Calculated properties

trigonal MnCo2 (No. 164), (0001)-oriented surface, t_film = 17.8 Å
functional: GGA-PBEsol
remark: doubtful
mean distance to the nearest neighbour: 2.383 Å
distance between the film's outermost nuclei: 15.69 Å
shortest distance between two atoms: 2.357 Å

orthorhombic SiCO4 (No. 20), neutral vacancy on the O sublattice (VO) (site 2 of 2), 24 atoms/cell
functional: GGA-PBE
largest shift of a host atom: 0.441 Å

tetragonal In4AlP5 (No. 82), substitutional As on the P site (AsP) (next to 4 In), 1/15 substitution
functional: GGA-PBEsol
substitution energy: 0.08 eV

rhombohedral cadmium metastannate (No. 155), neutral vacancy on the Sn sublattice (VSn), 30 atoms/cell
functional: PBE0
net spin moment of the cell: 4 μB
largest spin moment on one atom: 0.549 μB